DFT (PBE) predicts that iron incorporated on the copper sublattice (site 4 of 5) in Cu4Zn intermetallic (P-6m2) (4.17% Fe) (remark: doubtful) has a density of states within about 0.4 eV of the Fermi level of 0.451 states/eV per atom.
PET-OMat-S (machine-learned potential) gives CoNi4 (C2/m) (remark: without LO-TO splitting) a top optical phonon of 279 cm-1.